Calculated properties

At the r²SCAN+rVV10 level, (Be, Si)-codoped w-GaN with Be on 12.5% and Si on 12.5% of cation sites (σ = 0, monodomain, single SQS configuration, Ga₃₆Be₆Si₆N₄₈) (remark: not checked against measurements) shows a piezoelectric constant e33 of 0.54 C/m², a piezoelectric constant e31 of -0.37 C/m², a piezoelectric constant e15 of -0.25 C/m² and a piezoelectric constant e31,f of a clamped film of -0.50 C/m².

According to r2SCAN, B-doped wurtzite GaN with B on 16.7% of cation sites ((0001) film, equibiaxial strain +1%, one SQS realization (Ga₄₀B₈N₄₈), single polarization domain) (remark: not checked against measurements; linear only in small strains; functionals disagree widely) has a piezoelectric constant e33 of 0.01 C/m².

According to r2SCAN, Ce-doped polar orthorhombic HfO₂ (Pca2₁) with Ce on 6.25% of cation sites ((001) thin film under +3% epitaxial strain, equal biaxial, one Hf₃₀Ce₂O₆₄ SQS supercell, single-domain, Cartesian 1 along the longest lattice vector of the polar cell, 3 along +P with fluorite as the zero of polarization) (remark: not checked against measurements) has a piezoelectric constant e33 of -3.07 C/m², a piezoelectric constant e31 of -5.69 C/m², a piezoelectric constant e32 of -2.80 C/m², a piezoelectric constant e15 of -1.01 C/m² and a piezoelectric constant e24 of 0.04 C/m².

At the r²SCAN+rVV10 level, polar orthorhombic (Pca21) ZrO2 with Ba on 3.12% of the cation sites and compensating vacancies on 1.56% of the O sites ((001) film at +1% biaxial strain, one quasi-random Zr31BaO63 cell, single domain, axis 1 the long one and 3 along the polarization as counted from fluorite) (remark: not checked against measurements) shows a piezoelectric constant e33 of -1.89 C/m², a piezoelectric constant e31 of -2.23 C/m², a piezoelectric constant e32 of -2.17 C/m², a piezoelectric constant e15 of -0.40 C/m² and a piezoelectric constant e24 of 0.57 C/m².

According to PBEsol, orthorhombic Pca2_1 ZrO₂ with Gd and Ga on 6.25% and 6.25% of the cation sites and compensating V_O on 3.12% of the O sites (zero external stress, one Zr₂₈Gd₂Ga₂O₆₂ SQS supercell, one domain, index 1 for the long axis and 3 for the polar axis, pointing along P relative to fluorite) (remark: not checked against measurements; functionals disagree widely) has a piezoelectric constant e33 of -0.99 C/m².

According to PBEsol, polar o-Hf₀.₅Zr₀.₅O₂ with 6.25% of the cations replaced by La and 1.56% of the O sites left vacant as compensation ((001) thin film under +2% epitaxial strain, equal biaxial, one Hf₁₅Zr₁₅La₂O₆₃ SQS supercell, single-domain, Cartesian 1 along the longest lattice vector of the polar cell, 3 along +P with fluorite as the zero of polarization) (remark: not checked against measurements) has a piezoelectric constant e33 of -2.05 C/m², a piezoelectric constant e31 of -2.89 C/m², a piezoelectric constant e32 of -2.00 C/m², a piezoelectric constant e15 of -0.65 C/m² and a piezoelectric constant e24 of 0.44 C/m².

At the HSE06 level, La-doped wurtzite GaN with La on 8.33% of cation sites (σ = 0, monodomain, single SQS configuration, Ga₄₄La₄N₄₈) (remark: not checked against measurements) shows a piezoelectric constant e33 of 0.90 C/m², a piezoelectric constant e31 of -0.46 C/m², a piezoelectric constant e15 of -0.35 C/m² and a piezoelectric constant e31,f of a clamped film of -0.73 C/m².

According to r2SCAN, wurtzite Ga0.75Sc0.25N with In on 12.5% of the cation sites (stress-free, one quasi-random Ga30Sc12In6N48 cell, single domain) (remark: not checked against measurements) has a piezoelectric constant e33 of 1.44 C/m², a piezoelectric constant e31 of -0.50 C/m², a piezoelectric constant e15 of -0.27 C/m² and a piezoelectric constant e31,f of a clamped film of -1.16 C/m².

At the r2SCAN level, Gd-doped wurtzite Al₀.₈₃Sc₀.₁₇N with Gd on 2.08% of cation sites (σ = 0, monodomain, single SQS configuration, Al₃₉Sc₈GdN₄₈) (remark: not checked against measurements) shows a piezoelectric constant e33 of 1.86 C/m², a piezoelectric constant e31 of -0.64 C/m², a piezoelectric constant e15 of -0.30 C/m² and a piezoelectric constant e31,f of a clamped film of -1.45 C/m².

According to r²SCAN+rVV10, wurtzite Al0.75Sc0.25N with C on 4.17% of the anion sites and O on 4.17% of the anion sites (stress-free, one quasi-random Al36Sc12C2N44O2 cell, single domain) (remark: not checked against measurements) has a piezoelectric constant e33 of 2.50 C/m², a piezoelectric constant e31 of -0.81 C/m², a piezoelectric constant e15 of -0.25 C/m² and a piezoelectric constant e31,f of a clamped film of -2.15 C/m².

According to r2SCAN, orthorhombic Pca2_1 Hf₀.₅Zr₀.₅O₂ with La and Sc on 3.12% and 3.12% of the cation sites and compensating V_O on 1.56% of the O sites (zero external stress, one Hf₁₅Zr₁₅LaScO₆₃ SQS supercell, one domain, index 1 for the long axis and 3 for the polar axis, pointing along P relative to fluorite) (remark: not checked against measurements) has a piezoelectric constant e33 of -1.36 C/m², a piezoelectric constant e31 of -1.70 C/m², a piezoelectric constant e32 of -1.73 C/m², a piezoelectric constant e15 of -0.29 C/m² and a piezoelectric constant e24 of 0.60 C/m².

At the LDA level, (Zn, Ti)-codoped w-Al₀.₆₇Sc₀.₃₃N with Zn on 4.17% and Ti on 4.17% of cation sites (σ = 0, monodomain, single SQS configuration, Al₂₈Sc₁₆Ti₂Zn₂N₄₈) (remark: not checked against measurements) shows a piezoelectric constant e33 of 3.13 C/m², a piezoelectric constant e31 of -0.80 C/m², a piezoelectric constant e15 of -0.24 C/m² and a piezoelectric constant e31,f of a clamped film of -3.48 C/m².

According to r2SCAN, polar o-ZrO₂ with 3.12% of the cations replaced by Mn and 1.56% of the O sites left vacant as compensation (zero external stress, one Zr₃₁MnO₆₃ SQS supercell, one domain, index 1 for the long axis and 3 for the polar axis, pointing along P relative to fluorite) (remark: not checked against measurements) has a piezoelectric constant e33 of -1.30 C/m², a piezoelectric constant e31 of -1.75 C/m², a piezoelectric constant e32 of -1.83 C/m², a piezoelectric constant e15 of -0.27 C/m² and a piezoelectric constant e24 of 0.70 C/m².

At the r2SCAN level, polar o-HfO₂ with 12.5% of the cations replaced by Sc and 3.12% of the O sites left vacant as compensation ((001) thin film under +2% epitaxial strain, equal biaxial, one Hf₂₈Sc₄O₆₂ SQS supercell, single-domain, Cartesian 1 along the longest lattice vector of the polar cell, 3 along +P with fluorite as the zero of polarization) (remark: not checked against measurements) shows a piezoelectric constant e33 of -1.53 C/m², a piezoelectric constant e31 of -2.97 C/m², a piezoelectric constant e32 of -1.65 C/m², a piezoelectric constant e15 of -0.35 C/m² and a piezoelectric constant e24 of 0.43 C/m².

According to r²SCAN+rVV10, orthorhombic Pca2_1 Hf₀.₅Zr₀.₅O₂ with Y and Ce on 6.25% and 3.12% of the cation sites and compensating V_O on 1.56% of the O sites (zero external stress, one Zr₁₅Hf₁₄Y₂CeO₆₃ SQS supercell, one domain, index 1 for the long axis and 3 for the polar axis, pointing along P relative to fluorite) (remark: not checked against measurements) has a piezoelectric constant e33 of -1.39 C/m², a piezoelectric constant e31 of -1.20 C/m², a piezoelectric constant e32 of -1.60 C/m², a piezoelectric constant e15 of -0.13 C/m² and a piezoelectric constant e24 of 0.65 C/m².

At the PBEsol level, (Li, B)-codoped w-ZnO with Li on 16.7% and B on 16.7% of cation sites (σ = 0, monodomain, single SQS configuration, Zn₃₂Li₈B₈O₄₈) (remark: not checked against measurements) shows a piezoelectric constant e33 of 1.20 C/m², a piezoelectric constant e31 of -0.42 C/m², a piezoelectric constant e15 of -0.31 C/m² and a piezoelectric constant e31,f of a clamped film of -0.98 C/m².